Within r²SCAN+rVV10, Mo(CO)6 adsorbed on a full inhibitor layer of trimethoxy(propyl)silane (bound by Si(nPr)(OMe)3 → SiC5H13O2* + CH2O* + ½ H2; 2.0 per nm²) on bare Mo(110) (1.54 nm² cell) is found to have a minimum O(molecule)–H(inhibitor) distance of 2.38 Å, a height of the precursor Mo atom above the topmost heavy atom of the undisturbed layer of 1.8 Å and a Bader net charge of the adsorbate of -0.04 e.